With PBEsol ΔSCF on r2SCAN+rVV10 geometries, we obtain for a Cr atom (bonded to 6 C, and to 2 Al of the surface) of intact adsorbed Cr(CO)6 on bare RuAl (110) substrate (areal coverage of 1.00 per square nanometer) (remark: not checked against measurements; at best metastable, as a reacted form is lower; less sure for a transition metal in a compound) a ΔBE(Cr 2p3/2) vs. Cr bonded to 6 C in gas-phase Cr(CO)$_{6}$, after adding the work function Φ of the adsorbate-free surface of -2.88 eV.
Calculations on a Cr atom (bonded to 2 O and 2 Cl) of gaseous dichlorodioxochromium (CrO2Cl2) (isolated molecule) with r2SCAN ΔSCF on r2SCAN+rVV10 geometries (remark: functionals disagree widely; less sure for a transition metal in a compound) yield a ΔBE(Cr 2p3/2) vs. gas-phase Cr(CO)$_{6}$ (reference Cr bonded to 6 C) of 5.07 eV, an initial-state Cr 2p3/2 chemical shift referenced to Cr bonded to 6 C atoms in the free Cr(CO)$_{6}$ molecule of 4.26 eV and a screening term in ΔE$_{B}$(Cr 2p3/2) relative to Cr bound to 6 C in Cr(CO)$_{6}$(g) of 0.81 eV.